Calculated properties

F⁻ attack in aqueous solution that breaks the Si–Si bond of SiHF-Si on a (100)-type edge of a ten-atom silicon cage passivated with hydrogen, 3 additional explicit water molecules, 1 M etchant, associative mechanism by ωB97M-V/SMD//B3LYP-D4 (remark: this method missed its lab check; no saddle was found, so a constrained structure stands in for it) → relative electronic energy of TS1 (Si–F bond forming, separated reactants = 0) -30.5 kJ/mol, ΔEel(TS2, Si–Si cleavage) vs. separated reactants -30.6 kJ/mol
gaseous SrMe, name: methylstrontium by ωB97X-D3(BJ) → zero-point vibrational energy 0.883 eV, harmonic wavenumber of the lowest-frequency vibration 355 cm⁻¹, maximum harmonic vibrational wavenumber 3041 cm⁻¹
gaseous SnH3Me by PBE0-D3(BJ) → r(Sn-H) between the central atom and the ligand 1.711 Å, r(Sn-C) between the central atom and the ligand 2.140 Å, IAO partial charge of the central Sn atom 0.71 e, net atomic charge of the central tin atom by Bader partitioning 1.44 e
otherwise passivated Si(001)-(2×1):H surface, reaction SnH2* → Sn* + H2(g) (elimination from an adsorbed fragment; the group's H leaves with one of its own H atoms) bridging neighbouring atoms of two dimers in one row (Si and Si), 2.36 nm² surface cell by r²SCAN+rVV10 (remark: not checked against measurements) → reaction energy to the separated products 0.22 eV, reaction energy (to the adsorbed products, before desorption) 0.55 eV
amorphous Al₂O₃ film surface with an areal OH density of 7.2/nm², reaction HBpin → B(pin)* + H* (HBpin = pinacolborane), 1.11 nm² surface unit cell by r²SCAN+rVV10 (remark: this method missed its lab check on barriers; includes a surface proton's move; one patch of a glass that a learned potential made; the slab has a lower form) → Ea from the adsorbed state 0.89 eV
α-cristobalite SiO₂(101) surface with 2.4 OSi(CH3)3 and 2.4 OH groups per nm², O atom (in C2HF3O2; bonded to C, and to Si of the surface) of reacted CF3COOH (turned into C3H4F3O2 (with CH3 from the slab, on Si)), surface concentration Γ = 0.61 nm⁻² by PBEsol ΔSCF on r²SCAN+rVV10 geometries (remark: not checked against measurements; one of several forms of this termination; other products may be lower) → O 1s core-level shift with respect to C-bound O in gaseous CF₃COOH -2.35 eV
bixbyite In₂O₃, Zn(In)–Vac(O) pair, charge +1, on the In site with 6 O at 2.13 to 2.23 Å, atom: Zn with 5 O at 2.01 to 2.17 Å, part of the defect by r²SCAN ΔSCF (remark: such values missed their lab check, which had only other elements) → ΔEB(Zn 2p) relative to Zn_In (q = -1) 0.97 eV, initial-state Zn 2p binding-energy shift with respect to the Zn_In defect with charge -1 1.17 eV, final-state contribution to the Zn 2p core-level shift relative to Zn on the In site in charge state -1 -0.20 eV
tetragonal Cd1 Pt2 Zn1 [P4/mmm, #123] by PBEsol (remark: not checked against measurements) → total Fermi surface area, summed over both spins 26.9 Å⁻², average Fermi velocity 11.6 ×10⁵ m/s, electronic density of states at the Fermi energy, N(EF) 0.237 states/(eV atom)
reaction [Ru(H₂O)₆]³⁺ + C₇H₅O₂⁻ ⇌ [Ru(C₇H₅O₂)(H₂O)₅]²⁺ + H₂O in aqueous solution, ligand, in any protonation state: benzoate by PBE0-D3(BJ)/SMD//B3LYP-D4 with no outer waters (remark: the same calculation in ωB97M-V/SMD missed its lab check; the method's mean absolute error on like measurements is 8.8 log units) → log₁₀ K_bind (25 °C) 16.9
CH₃C(CH)CH₃* dissociation to CH₃C(C)CH₃* + H* at the (111) surface of rhodium by harmonic transition-state theory on rev-vdW-DF2 (remark: this method missed its lab check on barriers) → lg(k_fwd/s⁻¹) at 200 °C 12.6, lg(k_fwd/s⁻¹) at 300 °C 12.7, lg(k_fwd/s⁻¹) at 400 °C 12.8, lg(k_rev/s⁻¹) at 300 °C, site-normalised, unit coverages 7.6
pseudomorphic Cu film on Rh(110) by RPBE (remark: the same calculation in r2SCAN+rVV10 missed its lab check on wetting) → film growth energy per atom for ML 1 with unstrained bulk metal as the reference (negative sign = wetting) -0.35 eV, ΔE per atom for adding monolayer 2 from unstrained bulk metal -0.05 eV, ΔE per atom for adding monolayer 3 from unstrained bulk metal 0.04 eV, surface energy change Δγ at 1 ML, with the film metal referenced to its bulk -0.53 J/m^2, first-layer binding energy per atom with respect to isolated gas-phase atoms (positive if bound) 3.39 eV, E_buried − E_overlayer per film atom, for the first monolayer under the top substrate layer 0.53 eV
the gas-phase dissociative electron attachment e⁻ + BMe2(OEt) → BMe(OEt) + CH3⁻ by ωB97M-V//ωB97X-D3(BJ) (remark: not checked against measurements) → 0 K thermochemical limit for the reaction 4.39 eV
amorphous InGaZnO4 (cooled at 3 K/ps), H atom (neighbours Ga at 1.72 Å (which has 3 O), In at 1.91 Å (4 O); nearest O at 2.51 and 2.55 Å; H at 2.27 Å) at an O vacancy holding two H (charge 0; as two H on metals; the missing O was bonded to 2 In, 1 Ga and 1 Zn; nearest metals Ga at 1.7 Å, Zn at 2.0 Å, In at 2.2 Å, In at 2.6 Å and Zn at 3.3 Å) by LAK on r²SCAN geometries (remark: such values missed their lab check, which had only other elements; a learned potential made the glass) → ²H QCC (C_Q) 0.053 MHz, asymmetry parameter of the nuclear quadrupole interaction 0.52
TiN(111) with a full monolayer of O at the next-layer N lattice sites and 1/3 ML H bonded to O, reaction O-H* + Ta(NMe2)5 → O-Ta(NMe2)4* + HNMe2 (Ta(NMe2)5 = pentakis(dimethylamido)tantalum), 0.93 nm² surface unit cell, gas-phase pressure of 10 Pa by transition-state theory on optB88-vdW//r²SCAN+rVV10 (remark: r2SCAN+rVV10 missed its lab check on sticking probabilities; from a constrained structure, not a true saddle; with estimated vibrations) → Ea(from adsorbed state, 250 °C) in the Arrhenius rate law 1.45 eV, log10 of the forward rate constant from the adsorbed state (s⁻¹) at 250 °C -4.7, log10 of the reaction probability per surface collision at 250 °C -12.0
MoO(NH)(OH)Cl_ads → MoO(NH)Cl_ads + OH_ads on Mo₂N(001) (β phase, Mo/N surface termination) by rev-vdW-DF2 (remark: this method missed its lab check) → activation barrier relative to the adsorbed reactant 0.97 eV
gas-phase dissociation GeCp2 → GeCp + Cp by r²SCAN-D4//ωB97X-D3(BJ) (remark: not checked against measurements) → dissociation energy at 0 K 2.63 eV